Ag1 Ba1 Cd1 Cl6 [C2, No. 5] | r2SCAN+rVV10 | electrons per atom (filled shells, Cl 3p) 5.7 | band centre from the valence band top (filled shells, Cl 3p) -1.93 eV
YTaS4 [C2/c] | r2SCAN+rVV10 | cohesive energy with spin-orbit coupling 5.61 eV/atom
Co2 Ir1 La8 [C2/m, No. 12] | DFT-r2SCAN | largest spin moment within a sphere 0.37 μB
C₁₄H₂₈N₄O₁₈S₂V₂ [P1̄, No. 2] | r2SCAN+rVV10 | quadrupole coupling size (S) 5.20 MHz | highest NQR line (S) 2.66 MHz